When a (2 0 -1) slab of manganese chromium selenide (Mn2CrSe6) (C2/m) (top layer 3 Se, then Mn2Cr) is calculated with r²SCAN+rVV10, the outward shift δz of outer Se atoms with respect to mid-slab is 0.03 Å.
We ran r²SCAN+rVV10 on CuC4ONH7Cl(0 1 0) surface (C2/m) (top layer 2 H, then Cl) and found that its outward shift δz of outer H atoms with respect to mid-slab is 0.04 Å.
When D019 WCo3(10-11) surface (top layer WCo, then 2 Co) is calculated with r²SCAN, the outward shift δz of outer W atoms with respect to mid-slab is -0.28 Å and the outward shift δz of outer Co atoms with respect to mid-slab is -0.10 Å.
We ran r²SCAN on a (0001) slab of Rh-Au-Sn compound Rh2AuSn4 (R-3m) (top layer Sn, then Rh) and found that its outward shift δz of outer Sn atoms with respect to mid-slab is -0.13 Å.
We ran r²SCAN on a (0 0 1) slab of PtS (platinum monosulfide) (P4_2/m) (top layer a half-occupied layer of Pt, then 2 S) and found that its outward shift δz of outer Pt atoms with respect to mid-slab is -0.67 Å.
We ran r²SCAN on cubic Laves phase CaNi2(1 0 0) surface (top layer a half-occupied layer of Ni, then Ca) and found that its outward shift δz of outer Ni atoms with respect to mid-slab is -0.28 Å.
When a (0 0 1) slab of platinum aluminum phosphide (Pt5AlP) (P4/mmm) (top layer a half-occupied layer of P, then 2 Pt) is calculated with r²SCAN, the outward shift δz of outer P atoms with respect to mid-slab is -0.29 Å.
We ran r²SCAN on the (0001) surface of ZnB9N (R-3m) (ending in Zn over 3 B) and found that its outward shift δz of outer Zn atoms with respect to mid-slab is -0.14 Å.